Crystal	Space group	Theory	Energy of formation [eV/atom]
B3AlSb3As	Pmm2, orthorhombic	r²SCAN	0.2